Simulation summary

Crystal & Symmetry & System & Method & Remark & Result \\
\hline
Si(CH3)3(OC(CF3)(CHC(CF3)(O)))(ads) on Cu(111) & - & - & rev-vdW-DF2 & this method missed its lab check on binding energies & harmonic free energy of adsorption at 10 Pa (200 °C) 0.72 eV; harmonic free energy of adsorption at 10 Pa (300 °C) 1.04 eV; harmonic free energy of adsorption at 10 Pa (400 °C) 1.36 eV \\
aqueous cleavage of the B-O bond of B(OH)2-OPO(OH)2 (a cluster model of borophosphosilicate glass) by HF & - & 3 additional explicit water molecules, 1 M etchant, associative mechanism & r²SCAN-D4/SMD//B3LYP-D4 & this method missed its lab check & Gibbs energy of the reactant complex relative to the separated reactants (25 °C) -12.2 kJ/mol; Gibbs energy of the first transition state relative to the separated reactants (B-F forms and H transfer, 25 °C) 12.7 kJ/mol; Gibbs energy of the intermediate relative to the separated reactants (adduct, 25 °C) -26.0 kJ/mol; Gibbs energy of the second transition state relative to the separated reactants (B-O breaks, 25 °C) -4.9 kJ/mol; Gibbs energy of the product complex relative to the separated reactants (25 °C) -23.3 kJ/mol \\
gas-phase dissociation Ga(OiPr)2⁺ → Ga(OiPr) + OiPr⁺ (rearranged) & - & - & ωB97M-V//ωB97X-D3(BJ) & not checked against measurements & dissociation energy at 0 K 0.27 eV \\
underdense amorphous InGaZnO4 of density 5.53 g/cm³ & - & Zn atom (bonded to 4 O at 1.96 to 2.00 Å), sample 4, generated by quenching, no defect introduced & r2SCAN & such values missed their lab check; a learned potential made the glass & quadrupole coupling C_Q of ⁶⁷Zn 20.0 MHz; field-gradient asymmetry η 0.45 \\
the gas-phase dissociative electron attachment e⁻ + Sb(CF3)Cl2 → SbCl2 + CF3⁻ & - & - & ωB97M-V//ωB97X-D3(BJ) & not checked against measurements & thermochemical threshold energy at 0 K 0.47 eV \\
amorphous indium gallium oxide with an atomic In:Ga ratio of 1:5 & - & O atom (bonded to 1 In and 2 Ga; 3.80 Å from the defect) at an O vacancy holding one H (charge -1; as H on metal; the missing O was bonded to 1 In and 3 Ga; nearest metals Ga at 1.5 Å, Ga at 2.1 Å, Ga at 2.1 Å, In at 2.3 Å and In at 3.5 Å) & r2SCAN & not checked against measurements; a learned potential made the glass; metals trap two of the electrons, and in HSE06 such forms are almost never as stable as charge +1; without the cell's charged background, about 0.2 eV higher per unit of positive charge; with the core hole its sign may differ & initial-state O 1s binding-energy shift (relative to its element's mean in the defect-free film) 0.46 eV; initial-state O 1s binding-energy shift (relative to the same atom without the defect) -0.16 eV \\
amorphous Al2O3 surface with an OH density of 7.2 nm⁻² & - & MoCl5 adsorbed on a full inhibitor layer of 1-octanethiol (bound by OctSH + OH* → C8H17S* + H2O; 4.5 per nm²), less one molecule per cell,, in-plane cell area 1.11 nm² & optB88-vdW//r²SCAN+rVV10 & not checked against measurements; includes a rearrangement of the surface; one patch of a glass that a learned potential made; the slab has a lower form & molecular adsorption energy (negative if bound) -1.32 eV \\
Al3Li & Pm-3m, #221 & randomly distributed Li_Al substitutional defects, 5.8 defects per 100 lattice sites, i.e. 8% of the Al sublattice, static lattice, directionally averaged & LDA + Kubo-Greenwood on PBEsol geometries & not checked against measurements & residual resistivity 16.0 μΩ cm; residual resistivity per defect concentration 2.8 μΩ cm per % of sites \\
gaseous CBr2I⁻ & - & singlet, anion of: dibromoiodomethyl radical & ωB97X-D3(BJ) & - & Hirshfeld charge on the C atom -0.25 e; Hirshfeld charge on each Br atom -0.24 e; Hirshfeld charge on the I atom -0.27 e \\
amorphous Si3N4 with 4.3 NH2 and 4.3 NH per 100 Å² of surface & - & reaction N-H* + HfCl4 → N-HfCl3* + HCl at a full inhibitor layer of acetic acid (bound by AcOH + NH2* → C2H3O2* + NH3; 4.3 per nm²), less one molecule per cell,, surface cell area 1.16 nm², p = 10 Pa & transition-state theory on r²SCAN+rVV10 & not checked against measurements; its edge-sharing tetrahedra may be unusually reactive; one patch of a glass that a learned potential made; the slab has a lower form; with estimated vibrations & log10 of the net rate per site in s⁻¹, ignoring competing reactions (150 °C) -5.6; log10 of the net rate per site in s⁻¹, ignoring competing reactions (250 °C) -2.0; log10 of the net rate per site in s⁻¹, ignoring competing reactions (350 °C) 0.4 \\
substitutional chlorine impurity (Cl_O) in an amorphous oxide of Ga and Zn in the atomic ratio 1:2 & - & at the oxygen site bound to gallium at 1.83 and 1.85 Å and to zinc at 1.99 Å before defect formation & HSE06 & a learned potential made the glass; not checked against measurements; one site in one model; includes a lasting rearrangement of the glass & transition level below conduction band (+1/-1) -0.71 eV \\
bond scission of adsorbed AlH2Cl that gives AlHCl* and H* on ruthenium (0001) & - & - & harmonic transition-state theory on optB88-vdW//rev-vdW-DF2 & the same calculation in rev-vdW-DF2 missed its lab check on barriers & log10 of the backward rate constant in s⁻¹ (300 °C, per site at unit coverages) 12.7; log10 of the reaction probability per collision from the gas (300 °C) 0.0 \\
*MoO2Cl2 → *MoO2Cl + *Cl on Mo(110) predosed with oxygen to 6.2 atoms nm⁻² & - & slab cell with a surface area of 1.12 nm² & rev-vdW-DF2 & this method missed its lab check on clean surfaces' barriers; the layer rearranges into a higher form than its reference, and a lower one may exist; an adsorbed state may be short-lived; it may split as it lands; no saddle, and the path may rise further & energy of the proposed path's top above the adsorbed reactant 0.02 eV \\
gaseous (tert-butyl)tris(dimethylamido)tin (Sn(tBu)(NMe2)3) & - & C atom (bonded to 3 C and Sn), isolated molecular species & r²SCAN on r²SCAN+rVV10 geometries & - & Bader charge of C (ground state) -0.25 e; Bader charge of C (with the core hole, counting its charge) -1.09 e \\
a-Al2O3-coated a-InGaZnO4 & - & In atom (bonded to 5 O at 2.14 to 2.22 Å; 0.6 Å into the amorphous Al2O3 from the interface) in a stack & HSE06 ΔSCF & atoms' shifts narrowly missed their lab check; one small model of the interface; the band offset between the layers probably has the wrong sign & core-level In 3d binding-energy shift (relative to the mean line inside the amorphous InGaZnO4) 0.11 eV \\
rhombohedral Bi2Te3 & R-3m & B on Te's site, on the 6c site with 3 Bi + 2 Te neighbours at a mean 3.36 Å & r²SCAN+rVV10 & - & unpaired electrons (charge +3) 0.0; unpaired electrons (charge -1) 0.0; unpaired electrons (charge -2) 1; local moment on the B atom (charge -2, in its PAW sphere) 0.29 μB \\